At the HISS level, In substituting for As near the interface between HfO2 and In-terminated InAs(001) (1.1 Å into the InAs from interface 2, the lower cation-terminated (001) face of InAs against HfO2, at a site bonded to 4 In, Fermi level at the VBM of InAs, against tetragonal In and grey As) (remark: one site in one model; includes a wider rearrangement of the stack; its depth differs with its charge; a hybrid's energy for a metal is a doubtful reference; not checked against measurements) shows a ΔH_f (q = +1) of 1.73 eV.

According to r²SCAN, Pt on Ga's site in zinc-blende GaP in F-43m (net spin 2 μB at charge +1 and 3 μB at charge 0) (remark: the spin is unsure; such values missed their lab check) has a reorganization energy in charge state +1, from the optimized geometry of charge state 0 of 0.09 eV, a mean number of phonons emitted (Huang–Rhys factor) on relaxing in charge state +1 from the charge 0 geometry of 4.4, an effective phonon energy ħΩ in charge state +1, along the +1/0 configuration coordinate of 17 meV, a reorganization energy in charge state 0, from the optimized geometry of charge state +1 of 0.10 eV, a mean number of phonons emitted (Huang–Rhys factor) on relaxing in charge state 0 from the charge +1 geometry of 4.8 and an effective phonon energy ħΩ in charge state 0, along the +1/0 configuration coordinate of 18 meV.

According to PBEsol with spin-orbit coupling, single-layer NbOCl2 with the NbOI2-type structure (+4% uniaxial strain along the halogen-bridged axis, other axis clamped, relaxed from a polar start) (remark: not checked against measurements) has a theoretical band gap of 0.66 eV.

At the one-shot HSE06 on r2SCAN+rVV10 orbitals and geometries level, an isolated slab with 6 metal-atom layers built from bulk P21/c ZrO2 in the (111) orientation (clean surfaces, 2 Y substituting for Zr and 1 O vacancy per 49 Å² cell, dopants in the surface cation layer) (remark: not checked against measurements; the k-mesh can miss a band edge) shows a vacuum level on the side nearer the dopants minus the valence band edge energy of 7.40 eV, an ionization energy at the surface far from the dopants of 7.67 eV, a χ (dopant-side surface) of 2.21 eV, a far-side electron affinity of 2.48 eV and a theoretical band gap (counting any surface states) of 5.19 eV.

At the ωB97X-D3(BJ) level, the gas-phase ligand exchange NbBr5 + SiH(CH3)3 → NbHBr4 + SiBr(CH3)3 shows a newly formed Nb–H bond distance in product 1 of 1.69 angstrom, a Mayer bond order of the first product's new niobium–hydrogen bond of 0.94, a Hirshfeld atomic charge of niobium in product 1 of 0.59 e, a length of the new silicon–bromine bond in the second reaction product of 2.24 angstrom, a Si–Br Mayer bond order in the second product (new bond) of 1.06 and a q_Hirshfeld(Si) in product 2 of 0.37 e.

According to HSE06, a Pt dopant on an Al site in AlN (charge +1, spin 1, about C3v symmetry, nucleus: Al with 4 N at 1.88 to 1.90 Å, 5.39 Å from the atom with the most spin, mean of 3 alike) (remark: the isotropic part lacks core polarization) has an isotropic component of the aluminum-27 hyperfine interaction of -0.34 MHz and an axial part b of the aluminum-27 hyperfine interaction (A∥ = A_iso + 2b) of 0.17 MHz.

According to transition-state theory on r2SCAN+rVV10, one HF molecule in amorphous SiO2 of ordinary density, built by bond switching (at one cell's bottleneck, in a ring of 8 Si and 8 O atoms, centred 2.02 Å from the nearest atom of the undisturbed glass, closest contact H to O 1.50 Å) (remark: not checked against measurements; the glass is a bond-switching model; may hold only below about 10^3 Pa; uncertain by an order of magnitude or more; a real film may be far more permeable) has a log10 of that cell's dilute-gas permeability in mol/(m s Pa) at 25 °C of -19.7.

According to PBEsol ΔSCF on r2SCAN+rVV10 geometries, an O atom (bonded to C and Ti) of intact adsorbed Ti(OiPr)4 on pristine Mo(110) (at a coverage of 0.65/nm²) (remark: not checked against measurements; the hole is probably overscreened in this small cell; a charge-transfer final state, so the main line may lie higher) has a core-level O 1s binding-energy shift (relative to O bonded to C and Ti in gaseous Ti(OiPr)4, after adding the adsorbate-free surface's work function) of -0.03 eV.

According to r²SCAN, an O atom (bonded to 2 In and 1 Ga; 3.37 Å from the defect) at an O vacancy holding one H (charge +1; as H on metal; the missing O was bonded to 2 In and 2 Ga; nearest metals Ga at 2.0 Å, In at 2.0 Å, In at 2.2 Å, Ga at 2.5 Å and Ga at 3.7 Å) in amorphous In-Ga oxide (In:Ga = 2:1) (remark: such values missed their lab check; a learned potential made the glass) has a ¹⁷O quadrupolar coupling constant C_Q of 4.93 MHz and a quadrupolar asymmetry parameter η_Q of 0.38.

At the HSE06 level, a Tc dopant on an Al site in α-Al2O3 in #167 (spin-polarized, total moment 3 μB at charge state +1 and 2 μB at charge state 0) (remark: such energies were too low in their lab check) shows an E_em for electron capture at q = +1 (vertical, if radiative) of 3.10 eV, a vertical excitation energy from the defect level to the CBM, initial charge state 0 of 5.21 eV, a vertical luminescence energy for valence-band hole capture, initial defect charge 0 of 2.90 eV and a vertical absorption energy for exciting a valence band electron to the defect at charge +1 of 5.02 eV.

According to RPBE on r2SCAN geometries, vacancy-mediated Mg diffusion in RhSi in #62 (at a Si lattice site with a paired Si vacancy, cell axes ordered b < a < c) (remark: the same calculation in r2SCAN missed its lab check) has an extrinsic diffusion activation energy (fixed vacancy concentration) of 0.72 eV.

According to HSE06, a Si dopant on a Hf site neighboring a W dopant on a Hf site in HfZrO4 in #7 (polar orthorhombic phase, Hf and Zr in alternate (001) planes, charge 0, spin 1, about C1 symmetry, nucleus: O with 1 W at 2.06 Å, 1 Hf at 2.10 Å and 1 Zr at 2.14 Å, 2.06 Å from the atom with the most spin) has a l = 1 component of the spin population in the atom's PAW sphere of 0.016 electrons.

At the r2SCAN on HSE06 geometries level, an Al dopant on a Zr site neighboring a La dopant on a Zr site in monoclinic ZrO2 (charge -1, spin 1/2, about C1 symmetry, nucleus: O with 1 Al at 1.88 Å, 1 O at 2.12 Å, 1 Zr at 2.15 Å and 1 La at 2.50 Å, with the most spin) (remark: this charge is never the stable one; in a test radical the isotropic part was over 25% off the all-electron value) shows an isotropic hyperfine interaction with the oxygen-17 nucleus of -89.5 MHz and an electron–nuclear dipolar coupling constant T for ¹⁷O (A∥ = A_iso + 2T) of -77.7 MHz.

At the PBEsol ΔSCF on r2SCAN+rVV10 geometries level, an N atom (in C4H12NSi; bonded to 2 C and Si, and to Ta of the surface) of reacted SiMe2(NMe2)2 (split into C4H12NSi (on Ta) and C2H6N (on Ta)) on bare θ-TaN(0001), ending in Ta (at a coverage of 1.12/nm²) (remark: not checked against measurements; the surface is metastable, as it has a lower form; other products may be lower) shows a work-function-corrected N 1s BE shift (adsorbate-free surface Φ added) relative to N bonded to 2 C and Si in gas-phase Me2Si(NMe2)2 of 0.56 eV.

According to HSE06, an O vacancy with added H and F near the interface of monoclinic HfO2(001) on amorphous SiO2 (distance to interface 1 = 0.2 Å, in m-HfO2) (remark: one site in one model; shallow levels aren't counted; includes a wider rearrangement of the stack) has a stable charge state with the Fermi level at the VBM of monoclinic HfO2 of 2 e and a stable charge state for a Fermi level at the conduction band bottom of monoclinic HfO2 of -2 e.

At the rev-vdW-DF2 level, SiBrI3 adsorbed on Si-terminated Mo5Si3(110) (remark: this method missed its lab check on binding energies) shows a harmonic Gibbs free energy of adsorption at 10 Pa and 200 °C of -1.20 eV, a harmonic Gibbs free energy of adsorption at 10 Pa and 300 °C of -0.92 eV and a harmonic Gibbs free energy of adsorption at 10 Pa and 400 °C of -0.64 eV.

At the transition-state theory on r2SCAN+rVV10 level, the reaction Zn-O + NH3 → Zn-NH2 + H-O of one molecule with one Zn-O bond in vitreous InGaZnO4 (at one 1.95 Å bond picked for a low transition state and for a low product, with the attacked Zn bonded to 4 O, and the leaving O to 2 Zn, 1 Ga and 1 In at angles of 90°, 104° and 157° to the bond) (remark: not checked against measurements; a learned potential made the glass; other bonds change too; may be several orders of magnitude too high; the search is unsure in glasses with a metal; rough, as the saddle's unstable mode wasn't resolved; the attacked bond doesn't fully break; a higher saddle may lie on the way; no tunnelling or back reaction) shows a log10 per-bond rate (s⁻¹, equilibrated with 1 bar of gas, 25 °C) of -0.6.

According to HSE06-D3(BJ)//r2SCAN+rVV10, the ligand transfer F* + AlCl2(CH3) → Cl* + AlFCl(CH3), which hands Cl to a top Hf atom (originally bonded to 5 F and 3 O) on fluorinated monoclinic HfO2(-111), with 18.3 F per nm² (1.31 nm² cell) (remark: not checked against measurements; the starting site has a lower form; the surface is metastable, as it has a lower form) has a relative energy of the most stable bound configuration found, referenced to the separated reactants of -1.79 eV.

According to r2SCAN+rVV10//rev-vdW-DF2, adsorbed O2 on Ru(0001) with preadsorbed CH2CHCH2 at 2.9 per nm² (cell cross-section 1.02 nm^2) (remark: the same calculation in rev-vdW-DF2 missed its lab check on clean surfaces; an adsorbed state may be short-lived) has an E_ad (negative = bound) of -2.35 eV.

According to PW6B95-D3(BJ)//ωB97X-D3(BJ), the bound product complex of Cu(acac)2 reacting with BCl3 in the gas phase to Cu(acac)Cl and BCl2OC(CH3)(CHC(CH3)(O)) (doublet; acac: acetylacetonate) (remark: not checked against measurements) has a relative enthalpy at 298 K (vs. separated reactants) of -131.9 kJ mol⁻¹.

At the optB86b-vdW on r2SCAN geometries level, Au migration by the vacancy mechanism in TiTaN2 in I41/amd (an ordered alloy, on N's site, paired with a vacancy of N) (remark: not checked against measurements) shows an E_b(solute–vacancy), with E_b > 0 for attraction of 0.59 eV.

At the r2SCAN with semicore states level, an O atom (bonded to 3 In and 1 Zn at 1.90 to 2.22 Å) in amorphous indium-zinc oxide (5:1 In:Zn) (pristine, quenched model 6) (remark: such values missed their lab check; a learned potential made the glass) shows a ¹⁷O quadrupolar coupling constant C_Q of -2.35 MHz.

At the HSE06 level, substitutional N on the O site near the interface of Al2SiO5 on GaN(0001) (0.8 Å into amorphous Al2SiO5 from interface 1, Ga face (0001) of GaN against Al2SiO5, site bonded to 2 Al + 1 Ga) (remark: one site in one model; a metastable level; not converged with the cell's size; this method missed its lab check; includes rebonding) shows a 1D configuration coordinate offset ΔQ, charge states +1/0 of 11.3 amu^½ Å.

According to r²SCAN, the Al-terminated θ-CuAl2(110) / 3 atomic planes of N-terminated rock-salt TiN(111) / Al-terminated θ-CuAl2(110) junction (bottom layer first, near-coincidence cell with 7, 19 and 7 surface unit cells, strain no more than 1.8%, twist angles between neighbouring crystals' close-packed directions θ_1 = 10°, θ_2 = 10°) (remark: an idealized interface; a layer is distorted or partly rebuilt; a lower structure may exist) has an interlayer distance between TiN and the upper CuAl2 of 0.93 angstrom, a minimum N-Al distance at the interface between the TiN and the upper CuAl2 of 1.87 angstrom, a minimum N-Cu distance at the interface between the TiN and the upper CuAl2 of 1.99 angstrom, a minimum Ti-Al distance at the interface between the TiN and the upper CuAl2 of 2.65 angstrom and a minimum Ti-Cu distance at the interface between the TiN and the upper CuAl2 of 2.97 angstrom.